DFT results

PBEsol ΔSCF on r2SCAN+rVV10 geometries predicts that a surface N atom (bonded to 2 H and 3 Ti; donating an H bond to Br; 0.2 Å above the adsorbate-free surface's top heavy atom) beside reacted HBr (split into Br (with no bond to the surface) and H (on N)) on TiN(111), with a full layer of NH in the places of the next N (coverage 1.08 per nm²) (remark: its lab check passed, but had no case like this; an idealized termination; other products may be lower) has a N 1s core-level binding energy relative to E_F (calibrated against one experimental peak) of 397.78 eV and a ΔBE(N 1s) vs. the substrate peak of 0.35 eV.
r2SCAN+rVV10 predicts that the reaction La-O + H2 → La-H + H-O of one molecule with one La-O bond in amorphous La2Si2O7 (at one 2.64 Å bond picked as typical, with the attacked La bonded to 8 O, and the leaving O to 1 Si and 3 La at angles of 94°, 98° and 113° to the bond) (remark: not checked against measurements; a learned potential made the glass; the search is unsure in glasses with a metal) has a pre-reactive complex energy relative to the separated reactants (free molecule and empty glass) of 0.04 eV.
rev-vdW-DF2 predicts that the band of the O-H stretch of hydrogen-bonded OH bonded to Si (one mode per cell) at the reacting site after the step O-SiH3* + H2O → O-SiH2(OH)* + H2 (earlier: SiH3(NiPr2) binds at O-H and loses NiPr2 as HNiPr2) on amorphous InGaZnO4 with a surface OH density of 6.9 nm⁻² (simulation cell of 1.2 nm²) (remark: not checked against measurements; one small patch, and a learned potential made the glass; the product may have lower forms) has an out-of-plane IR intensity per cell of 25 km/mol.
rev-vdW-DF2//r2SCAN+rVV10 predicts that SiH2I2 on Si0.5Ge0.5(100)-(2×1):Cl, one Cl on every dimer atom (not dissociated, surface concentration 0.82E14 cm-2) (remark: not checked against measurements; one random arrangement of the alloy; at best metastable, as a reacted form is lower in r2SCAN+rVV10) has an adsorption energy E_ads (negative = exothermic) of -0.31 eV.
DD-RSH-CAM gives a Pt-on-Ga substitution in GaSb-I (remark: an unsure finite-size correction) a zero-phonon line for electron capture in charge state 0 of 0.67 eV, a lattice relaxation energy for electron capture by the 0 charge state of 0.15 eV, an average phonon energy for electron capture in charge state 0 of 16 meV, a lower bound on the HR factor for electron capture at charge 0 of 9.6, a classical nonradiative multiphonon (NMP) barrier for electron capture in charge state 0 of 0.44 eV and a PL band maximum ħω_max for radiative capture of a CBM electron in charge state 0 of 0.52 eV.
rev-vdW-DF2 gives a single V atom adsorbed on monolayer 1T-ZrS2 (remark: the same calculation in r2SCAN+rVV10 missed its lab check on metal adatoms) an adatom adsorption energy, E_ads = E(slab+atom) − E(slab) − E(atom) of -4.353 eV.
HSE06+rVV10 on r2SCAN+rVV10 geometries gives V single atom + 21.8° 5/7 tilt GB (N-N bonds) in free-standing h-BN monolayer (remark: not checked against measurements; a trap on the path costs more to leave; from below, a trap on the path costs more to leave) a through-sheet diffusion barrier from above, starting at the landing site of 0.99 eV and a penetration barrier from below, relative to the landing site of 0.97 eV.
r2SCAN predicts that Ti diffusion along the coincidence interface of Ru(0001) with Ti-terminated TiN(111) (coincidence-site match of 16:13 surface cells, θ = 13.9°, TiN strain 0.3%, 0.3%) (remark: this method missed its lab check; an idealized interface) has a Q ∥ [2-1-10] (incl. any defect formation) of 4.12 eV, a Q ∥ [01-10] (incl. any defect formation) of 4.12 eV, a change in diffusion activation energy from bulk to boundary (direction of lowest activation energy) of -0.94 eV and an E_a,gb(min) − E_a,bulk + ΔE_seg of -1.14 eV.
rev-vdW-DF2 predicts that B–hfac bond cleavage on Rh(100) (BOC(CF3)(CHC(CF3)(O))* → hfac* + B*) (hfac: hexafluoroacetylacetonate) has a transition-state B–O bond length for the bond being broken of 2.00 Å, a TS imaginary mode frequency with a frozen slab (absolute value) of 308 cm-1, a net charge on the adsorbate at the saddle point (Bader partitioning) of -0.68 e and a ΔZPE‡ (forward) of -0.04 eV.
HSE06-D3(BJ)//r2SCAN+rVV10 gives the reaction O-H* + ReF6 → O-ReF5* + HF (first ligand exchange) on OH-terminated α-cristobalite SiO2(101), 4.9 single SiOH/nm² (surface supercell of 1.63 nm²) (remark: not checked against measurements) an E_ads before reaction (negative = bound) of -0.36 eV, an energy change on going from the separated reactants to the separated products of -0.52 eV, a reaction energy for the lowest-energy site found, between separated reactants and separated products of -0.59 eV, an E(adsorbed products) − E(separated reactants), before desorption of -0.30 eV and an energy cost of desorbing the gaseous product from the surface of -0.22 eV.
ωB97M-V/SMD//B3LYP-D4 gives Si-Ge bond oxidation in an aqueous medium with HO2⁻ as the oxidant (SiGe represented by a Si(OH)2F-GeH3 cluster) (1 M etchant, +3 explicit H2O, multi-step oxidation) (remark: this method missed its lab check) an electronic energy of the entrance-channel complex relative to the separated-reactant asymptote of -86.0 kJ/mol, an adduct-intermediate electronic energy measured from the reactants at infinite separation of -96.9 kJ/mol, a TS2 electronic energy relative to the reactant asymptote, concerted Ge-O formation with Si-Ge and O-O cleavage of -63.2 kJ/mol and an electronic energy of the product complex relative to the isolated reactants of -556.3 kJ/mol.
rev-vdW-DF2 gives the surface step Ta(CH3)3Cl2* + H* → Ta(CH3)3Cl* + HCl* on the Si-terminated TaSi2(10-12) surface carrying 13.8 preadsorbed H per nm² (A = 1.53 nm²) (remark: this method missed its lab check on clean surfaces' barriers; the surface itself rearranges; the layer rearranges into a higher form than its reference, and a lower one may exist) an activation energy relative to the separately adsorbed reactants of 2.10 eV.